We ran r2SCAN+D4 on CdSiF6 [Fm-3m] and found that its electron band mass is 0.57 mₑ.

When LuInOSe2 [P4/nmm] is calculated with AM05, the electron band mass is 0.12 mₑ.

When KMg2Cd2P3 [R-3m] is calculated with DFT (r2SCAN) (remark: doubtful), the electron band mass is 0.35 mₑ.

When yttrium selenide fluoride (YSeF) [P4/nmm] is calculated with AM05, the electron band mass is 0.73 mₑ.

We ran N12 on LuInS2 [R3m] and found that its electron band mass is 0.39 mₑ.

We ran SOGGA on Cs3NaSe [Pm-3m] (remark: doubtful: the gap is so narrow that the bands may be inverted) and found that its electron band mass is 0.26 mₑ.

We ran DFT-LDA on Hf2SnZrSe8 [P3m1] and found that its electron band mass is 0.45 mₑ.

When BeZnBr4 [I222] is calculated with r2SCAN+D3(BJ), the electron band mass is 0.44 mₑ.

When In2Ga2P2SbAs [P2] is calculated with DFT (r2SCAN) (remark: doubtful: the gap is so narrow that the bands may be inverted), the electron band mass is 0.04 mₑ.

When MgHgS2 [Cm] is calculated with DFT-LDA, the electron band mass is 0.15 mₑ.

When MgZn2WN4 [I-42m] is calculated with DFT-LDA, the electron band mass is 0.58 mₑ.

When ScTaN2O [Pmc21] is calculated with DFT (PBEsol), the electron band mass is 0.71 mₑ.

When Rb2Sc2F4Br3Cl [I4mm] is calculated with DFT (PBEsol) (remark: doubtful), the electron band mass is 1.64 mₑ.

We ran DFT (PBEsol) on Mg6HgSe3Te4 [R3m] and found that its electron band mass is 0.12 mₑ.

We ran r2SCAN+D4 on Mg2CdZnS4 [P-4m2] and found that its electron band mass is 0.24 mₑ.

We ran rMGGAC on HInSe2 [R3m] and found that its electron band mass is 0.22 mₑ.

When YIn2AlN4 [I-4] is calculated with DFT-LDA, the electron band mass is 0.27 mₑ.

When CdZn3O4 [Amm2] is calculated with PBEsol+D3(BJ), the electron band mass is 0.11 mₑ.

When NaCd2GaO4 [I-42m] is calculated with optB86b-vdW, the electron band mass is 0.20 mₑ.

We ran DFT (r2SCAN) on BaSrSn [F-43m] and found that its electron band mass is 0.96 mₑ.

When MgGa2Se2Te2 [C2] is calculated with vdW-DF-cx, the electron band mass is 0.17 mₑ.

We ran DFT (PBEsol) on Mg4HfGe3O12 [P-1] and found that its electron band mass is 0.40 mₑ.

When Mg2HgSeTe2 [Cm] is calculated with DFT-LDA, the electron band mass is 0.10 mₑ.

We ran HISS+SOC on CdPb2Se3 [P-3m1] and found that its electron band mass is 0.16 mₑ.

When Cu2InGaTe2Se2 [P1] is calculated with HISS, the electron band mass is 0.12 mₑ.

We ran DFT (r2SCAN) on TlAl3P4 [P3m1] and found that its electron band mass is 0.43 mₑ.

We ran rVV10+U on BiCrO3 [R-3c] (remark: not the ground state) and found that its electron band mass is 0.56 mₑ.

When Ba3CdO4 [Cmmm] is calculated with DFT (PBEsol), the electron band mass is 0.32 mₑ.

We ran DFT (PBEsol) on SrCu2S2 [I4/mmm] and found that its electron band mass is 0.26 mₑ.

We ran rev-vdW-DF2 on Ag2NaInBr4 [P2/m] and found that its electron band mass is 0.47 mₑ.

We ran optB88-vdW on InAl2AsPSb [C2] and found that its electron band mass is 0.08 mₑ.

We ran MGGAC on SrHgAsH [P3m1] and found that its electron band mass is 0.17 mₑ.